- V5MoN6 (P-62m): phonons alone in r2SCAN, at 300 K electronic mean free path ℓ at T = 300 K calculated with r²SCAN 25.8 nm
- WRe3C2 (P-6m2): phonons alone in r2SCAN, at 300 K electronic mean free path ℓ at T = 300 K calculated with r²SCAN 11.6 nm
- V3CoBe3B2 (P-62m): phonons alone in r2SCAN, at 300 K electronic mean free path ℓ at T = 300 K calculated with r²SCAN 3.5 nm
- LuNi2Cu2Al (Cmmm): phonons alone in r2SCAN, at 300 K electronic mean free path ℓ at T = 300 K calculated with r²SCAN 11.0 nm
- K2NaAu2 (P4_2/mnm): phonons alone in r2SCAN, at 300 K electronic mean free path ℓ at T = 300 K calculated with r²SCAN 10.1 nm
- CsCo2As2 (I4/mmm): phonons alone in r2SCAN, at 300 K electronic mean free path ℓ at T = 300 K calculated with r²SCAN 12.1 nm
- ordered Ta0.5Nb0.5 (Pm-3m): phonons alone in r2SCAN, at 300 K electronic mean free path ℓ at T = 300 K calculated with r²SCAN 2.9 nm
- CaNi2Si2 (I4/mmm): phonons alone in r2SCAN, at 300 K electronic mean free path ℓ at T = 300 K calculated with r²SCAN 7.9 nm
- MgZr3N4 (P6_3/mmc): phonons alone in r2SCAN, at 300 K electronic mean free path ℓ at T = 300 K calculated with r²SCAN 10.5 nm
- zirconium monosilicide (I4_1/amd): phonons alone in r2SCAN, at 300 K electronic mean free path ℓ at T = 300 K calculated with r²SCAN 16.7 nm
- K2H (P-3m1): phonons alone in r2SCAN, at 300 K electronic mean free path ℓ at T = 300 K calculated with r²SCAN 42.3 nm
- Ti6HgB8C (R3m): phonons alone in r2SCAN, at 300 K electronic mean free path ℓ at T = 300 K calculated with r²SCAN 22.8 nm
- AlB2-type zirconium diboride: phonons alone in r2SCAN, at 300 K electronic mean free path ℓ at T = 300 K calculated with r²SCAN 47.2 nm
- ordered Ta0.2Nb0.8Cd (Amm2): phonons alone in r2SCAN, at 300 K electronic mean free path ℓ at T = 300 K calculated with r²SCAN 3.9 nm
- VCr2Si6 (I4/mmm): phonons alone in r2SCAN, at 300 K electronic mean free path ℓ at T = 300 K calculated with r²SCAN 8.5 nm
- Sc6RuN4 (I4/mmm): phonons alone in r2SCAN, at 300 K electronic mean free path ℓ at T = 300 K calculated with r²SCAN 12.3 nm